According to DFT-LDA, B2 VRu (Pm3̄m) (+4.5% axial strain in the [111] direction) has a density of states within about 0.2 eV of the Fermi level of 1.606 states/eV per atom, a mean Fermi velocity of 3.025 10⁵ m/s, an energy relative to the unstrained cell of 20.86 meV/atom and a uniaxial stress, positive in tension of 11.65 GPa.
At the DFT (PBEsol) level, V₄AlSnC₂ (P6̄m2) shows a density of states within about 0.2 eV of the Fermi level of 0.581 states/eV per atom, a shear modulus (Hill average) of 118.0 GPa, a Young's modulus (Hill average) of 289.9 GPa, an elastic constant C11 of 327.8 GPa, an elastic constant C12 of 91.75 GPa and an elastic constant C13 of 113.5 GPa.
According to rSCAN, AlB₂ (P6/mmm) (+1% [0001] uniaxial strain, lateral dimensions fixed) has a density of states within about 0.2 eV of the Fermi level of 0.118 states/eV per atom.
According to MS-PBEl, MnAsS₄ (C2/m) has a density of states within about 0.2 eV of the Fermi level of 0.154 states/eV per atom, a spin polarisation near the Fermi level of -9.52 % and a largest spin moment on one atom of 2.682 μB.
At the r2SCAN meta-GGA level, AuAgCu₂ (I4/mmm) shows a density of states within about 0.2 eV of the Fermi level of 0.277 states/eV per atom, a mean Fermi velocity of 11.69 10⁵ m/s, a Drude plasma energy (mean over directions) of 8.515 eV, a Drude plasma energy (in the basal plane) of 8.478 eV, a Drude plasma energy (along c) of 8.590 eV and a resistivity times mean free path, ρλ (mean over directions) of 8.288 10⁻¹⁶ Ω m².
According to MS1, Cd4SnSe5 (I4/mmm) has a density of states within about 0.2 eV of the Fermi level of 0.162 states/eV per atom.
At the DFT (PBEsol) level, HfSi₄C₃Ge₂ (Cm) shows a density of states within about 0.2 eV of the Fermi level of 0.287 states/eV per atom.
According to vdW-DF-cx, Hf₂PtPd (Cmmm) has a density of states within about 0.2 eV of the Fermi level of 0.897 states/eV per atom and a mean Fermi velocity of 5.258 10⁵ m/s.
According to HSE06 hybrid DFT, FePt₂Ni (P4/mmm) (biaxially strained by +1% in the (001) plane, cell otherwise fixed) has a density of states within about 0.2 eV of the Fermi level of 0.238 states/eV per atom, a spin polarisation near the Fermi level of -35.84 %, a largest spin moment on one atom of 3.767 μB, an energy relative to the unstrained cell of 4.024 meV/atom and a mean in-plane stress, positive in tension of 4.572 GPa.
At the vdW-DF-C09 level, MoAs2 (Cmc21) shows a density of states within about 0.2 eV of the Fermi level of 0.208 states/eV per atom.
According to DFT-LDA, MgZr₂N (R3m) has a density of states within about 0.2 eV of the Fermi level of 0.722 states/eV per atom and a mean Fermi velocity of 3.157 10⁵ m/s.
According to SOGGA11, Sn₄SSe₂Te (R3m) (lattice fixed to that of Ge₄SSe₂Te) (remark: doubtful: it relaxed to a cell whose proportions differ from the given one's by over 8%) has a density of states within about 0.2 eV of the Fermi level of 0.159 states/eV per atom.